Task: estimate the HSE06 result for α-TeO2 (space group P41212).
Answer: calculated band-gap energy 4.16 eV
Measurements on TeO2 (P41212) find an optical gap of 3.75 eV (α).

Task: estimate the DD-r2SCANH with spin-orbit coupling result for sulvanite-type Cu3NbTe4.
Answer: calculated band-gap energy 1.58 eV

Q: What does PBEsol give for Ba3ScRuAsO4 (space group P4/nmm, No. 129)?
A: The calculated band-gap energy is 0.00 eV.

Q: What does HSE06 give for K2NaAs (space group P6_3/mmc, No. 194)?
A: The calculated band-gap energy is 0.72 eV.

Task: estimate the HSE06 result for AcWN3 (space group R3c).
Answer: calculated band-gap energy 1.81 eV

Q: What does HSE06 give for TaF4 (space group I4/mmm, No. 139)?
A: The calculated band-gap energy is 2.23 eV.

Task: estimate the r2SCAN+rVV10 result for BaSc2Ge2 (space group I4/mmm, No. 139).
Answer: calculated band-gap energy 0.00 eV

Task: estimate the HSE06 result for Nb7Mo4ReO32 (space group P1, No. 1).
Answer: calculated band-gap energy 1.13 eV

Q: What does HSE06 give for Cs6ZnSb2Te (space group R-3m, No. 166)?
A: The calculated band-gap energy is 1.63 eV.

Task: estimate the r2SCAN result for Cu16Ta9Nb6WO48 (space group C2, No. 5).
Answer: calculated band-gap energy 0.47 eV

Q: What does HSE06 give for Ba2SrH4(CN2) (space group P4/mbm)?
A: The calculated band-gap energy is 3.11 eV.

Q: What does r2SCAN+rVV10 give for WS3 (space group Amm2, No. 38)?
A: The calculated band-gap energy is 1.03 eV.

Q: What does r2SCAN+rVV10 give for Ra3SnO (space group Pm-3m, No. 221)?
A: The calculated band-gap energy is 0.00 eV.

Q: What does HSE06+D3 give for YIrW3Se12 (space group R3, No. 146)?
A: The calculated band-gap energy is 1.42 eV.

Q: What does HSE06 give for Na2Sn(OH)6 (space group R-3, No. 148)?
A: The calculated band-gap energy is 5.39 eV.

Q: What does r2SCANh give for Ag8PbMg16CdGa6S32 (space group P1)?
A: The calculated band-gap energy is 2.64 eV.

Task: estimate the r2SCAN result for VSbO4 (space group C2/c).
Answer: calculated band-gap energy 2.29 eV

Task: estimate the r2SCAN0 result for BaZn6Pd7F42 (space group R-3, No. 148).
Answer: calculated band-gap energy 5.22 eV

Task: estimate the HSE06+D3 result for ThIBr3 (space group C2/m, No. 12).
Answer: calculated band-gap energy 3.61 eV

Q: What does HSE06 give for ZnInAlSnN4 (space group Pc, No. 7)?
A: The calculated band-gap energy is 2.08 eV.

Q: What does HSEsol give for CsTaSiS5 (space group P-1, No. 2)?
A: The calculated band-gap energy is 1.63 eV.

Task: estimate the r2SCAN+rVV10 result for Ga2AlS4 (space group R-3m, No. 166) (no spin).
Answer: calculated band-gap energy 1.96 eV

Q: What does HSE06 give for Ag2HgGeTeS3 (space group Cm)?
A: The calculated band-gap energy is 0.80 eV.

Q: What does r2SCAN+U give for Mg3MnO4 (space group Pm-3m, No. 221)?
A: The calculated band-gap energy is 2.76 eV.